Calculated properties

anatase TiO₂/SnO₂ (100) superlattice, 2 and 2 cation planes in turn, stress-free, space group Pmna, the ideal anatase cell's axes by PBEsol on r²SCAN+rVV10 geometries (remark: not checked against measurements) -> average Born effective charge of O along the a axis -2.52 e, mean Born charge of oxygen in the b direction -2.50 e, site-averaged BEC of O along c -2.39 e
otherwise Cl-saturated Ge(001)(2×1), reaction I* + H* → HI(g) (recombinative desorption) at the two atoms of one dimer (Ge-I and Ge-H), 2.56 nm² cell by r²SCAN+rVV10 (remark: the saddle covers only part of the step) -> ZPE correction to Ea -0.07 eV